Compound  Space group  Functional  Result
LiTl2Br3  Pnma  r2SCAN+rVV10  calculated direct band gap 3.08 eV; calculated fundamental gap including spin–orbit effects 2.78 eV
monoclinic OsBrCl₆  C2/c, monoclinic  HSE  calculated direct band gap 1.79 eV